W3Mo3Al2 (R32) by r2SCAN => E_form -0.17 eV per atom
Mn3Ga2C (P4_132, cubic) by r2SCAN => magnetic moment 0.00 μB per atom
Zr4W3Re5 (R-3m, rhombohedral) by r2SCAN => V/N 17.8 Å³/atom
CaMn2As2 (P-3m1, trigonal) by r2SCAN => rigidity modulus 40 GPa, tensile modulus 97 GPa
Ce3HfO8 (C2/c, monoclinic) by r2SCAN => B_0 152 GPa
LiAlSn2F12 (P-1) by r2SCAN => E_form -3.04 eV per atom
MgNi2O4 (Pmma, orthorhombic) by r²SCAN+U => E_form -1.59 eV per atom
CsV4O8 (Cm, monoclinic) by r2SCAN => magnetic moment 0.38 μB per atom
Ni3CuAl4 (Im-3m, cubic), neutral Va_Cu defect, at the Cu-rich extreme by r2SCAN => defect formation enthalpy ΔH_f 0.34 eV
Zn2Be2SeS3 (Pmn21) by r2SCAN => crystallographic density D_x 3.82 g/cc, decomposition energy (negative if stable) 57 meV/atom, E_coh per atom 3.75 eV per atom
Sr2ZrSnSi2O10 (P21/c) by HSE06 => V/N 13.2 Å³/atom
Ac2O3(110) slab (Ia-3, cubic) by r²SCAN+rVV10 => surface energy 1.00 J/m^2